Within GGA-PBEsol, the (010) surface of Ta3CN2 (space group Ama2) (9.1 Å film) (remark: doubtful: it includes the strain energy of another functional's geometry) is found to have a surface energy σ of 3.85 J/m^2.
Within rev-vdW-DF2, the C2HfZr(110) surface (space group P4/mmm, #123) (4.6 Å film) (remark: doubtful: it includes the strain energy of another functional's geometry) is found to have a surface energy σ of 2.06 J/m^2.
Within GGA-PBEsol, the (110) surface of TiCu (space group P4/mmm) (7.4 Å film) (remark: doubtful: it includes the strain energy of another functional's geometry) is found to have a surface energy σ of 1.95 J/m^2.
the CuTe(110) surface (space group Fm-3m, #225) (5.7 Å film) was studied in GGA-PBEsol, where its surface energy σ equals 0.72 J/m^2.